DFT results

Task: estimate the PET-OMat-S (machine-learned potential) result for Zn on the Pd site (next to 2 Pd, 6 Ru and 4 Ta) in orthorhombic Pd₃Ru₃Ta₂ (#47) (1 in 12).
Answer: substitution energy 0.20 eV

Q: What does r2SCAN meta-GGA give for Sb on the Sn site (site 2 of 3) in orthorhombic ordered Sn₀.₆Ge₀.₄ (#22) (1 in 18)?
A: The substitution energy is 0.52 eV.

Task: estimate the r2SCAN+SOC result for Sc on the Ta site (site 1 of 3) in monoclinic MoTa₆C₇ (#12) (1 in 18) (remark: doubtful: it includes the strain energy of another functional's geometry).
Answer: substitution energy -1.12 eV

Q: What does DFT (PBEsol) give for Pd on the Nb site in A15 Nb₃Si (1 in 24)?
A: The substitution energy is -0.66 eV.

Q: What does r2SCAN meta-GGA give for Co on the In site in NaCl-type indium(III) arsenide (1 in 27) (remark: doubtful)?
A: The substitution energy is 1.25 eV.

Task: estimate the HSE06+D3(BJ) result for Au substituting for Se (site 1 of 2) in epsilon-InSe (P-6m2) (1 in 16) (remark: doubtful: it includes the strain energy of another functional's geometry).
Answer: substitution energy 2.62 eV

Q: What does PET-OMat-S (machine-learned potential) give for Ru on the In site in chalcopyrite copper indium sulfide (#122) (1 in 8)?
A: The substitution energy is 2.12 eV.

Task: estimate the AM05 result for Bi on the Te site (site 2 of 2) in monoclinic In₃Y₂LaTe₆ (#12) (1 in 18) (remark: doubtful: it includes the strain energy of another functional's geometry).
Answer: substitution energy 1.42 eV

Q: What does DFT (PBEsol) give for Fe on the Al site in tetragonal AlPt₃ (#127) (1 in 8)?
A: The substitution energy is 2.34 eV.

Task: estimate the BEEF-vdW result for Bi on the Mo site (3-fold site) in trigonal MoHfCN (#157) (1 in 9) (remark: doubtful: it includes the strain energy of another functional's geometry).
Answer: substitution energy 2.36 eV

Q: What does PBEsol+D3 give for C substituting for O (5-fold site) in Cd2SnO4 (Pbam) (1 in 16) (remark: doubtful: it includes the strain energy of another functional's geometry)?
A: The substitution energy is 7.61 eV.

Q: What does r2SCAN meta-GGA give for P on the N site in cubic Mn₈N (#225) (1 in 4) (remark: doubtful: the cells may be in different spin or electronic states, so their differences needn't come from the stated change)?
A: The substitution energy is 1.52 eV.

Task: estimate the PET-OMat-S (machine-learned potential) result for Sr on the Ac site in monoclinic BiAcK₂Se₄ (#10) (1 in 4).
Answer: substitution energy 1.34 eV

Task: estimate the DFT (PBEsol) result for Pb on the Ga site (4-fold site) in triclinic Ga₂In₄N₅As (#1) (1 in 4).
Answer: substitution energy 1.60 eV

Task: estimate the HSE06 hybrid DFT result for Ge on the Si site in tetragonal NiPtSi (#129) (1 in 8).
Answer: substitution energy 0.83 eV

Q: What does WC give for Ag on the Au site in monoclinic CoAuS₂ (#13) (1 in 8) (remark: doubtful: it includes the strain energy of another functional's geometry)?
A: The substitution energy is -0.20 eV.

Task: estimate the r2SCAN meta-GGA result for Y on the Sc site in cubic AlIrSc₂ (#225) (1 in 16).
Answer: substitution energy 0.63 eV

Task: estimate the DFT-LDA result for Ag substituting for V in C15 TaV2 (Fd-3m) (1 in 16) (remark: doubtful: it includes the strain energy of another functional's geometry).
Answer: substitution energy 0.66 eV

Q: What does DFT (PBEsol) give for Ga on the Al site in tetragonal AlNiCo₂ (#123) (1 in 8)?
A: The substitution energy is 0.47 eV.

Task: estimate the DFT (PBEsol) result for Zn on the Ga site (site 1 of 4) in monoclinic AlGa₂NP₂ (#8) (1 in 12).
Answer: substitution energy 0.56 eV

Task: estimate the SevenNet-0+D3(BJ) (machine-learned potential) result for Cd on the Mg site in tetragonal Ir₂HfMg (#123) (1 in 8).
Answer: substitution energy 1.00 eV

Task: estimate the DFT-LDA result for Zr on the Mo site (site 2 of 2) in beta′-molybdic oxide (#14) (1 in 8) (remark: doubtful: it includes the strain energy of another functional's geometry).
Answer: substitution energy 0.51 eV

Task: estimate the DFT (PBEsol) result for Au on the Pd site (site 3 of 3) in tetragonal Sn₃Pd₄Sr₂As (#115) (1 in 16).
Answer: substitution energy 0.42 eV

Q: What does r2SCAN meta-GGA give for Ba on the Sr site in cubic ordered Sr₀.₁₂₅Ca₀.₈₇₅ (#225) (1 in 4)?
A: The substitution energy is 0.17 eV.